DFT results

Within LDA, MnCoNi4Al4 in P4mm, No. 99 (under biaxial strain of +3% in the (001) plane, other dimensions fixed) is found to have a magnetic moment per atom of 0.45 μB per atom.
Within LDA+U, BaY2FeO5 in Immm, No. 71 is found to have a calculated bandgap of 0.91 eV.
magnesium tin nitride in P3m1, No. 156 was studied in LDA, where its ΔHf equals -0.67 eV/atom.
HfSSe in P3m1, No. 156 was studied in LDA, where its calculated minimum vertical band gap equals 1.462 eV.
Within PBE, Cd3Al2SiO8 in Cm, No. 8 (remark: doubtful) is found to have a hole effective mass (harmonic mean over directions) of 3.732 m_0.
Within PBEsol, a two-dimensional (2D) nanosheet of CdTiCl6 (biaxial in-plane strain ε = +1.6%) (remark: without LO-TO splitting) is found to have a highest-frequency Γ mode without LO–TO splitting of 370 cm⁻¹.
C in R-3m (started as R-3m (form 2)) was studied in MACE-MPA-0 (machine-learned potential) (remark: doubtful: it includes the strain energy of another functional's geometry), where its total energy with respect to the R-3m structure (form 1) equals 0.050 meV per atom.
Within PET-OMat-S (machine-learned potential), RuWO5 in Amm2, No. 38 (-1.5% isotropic strain within the (100) plane) is found to have an atomic volume of 13.0 Å³ per atom.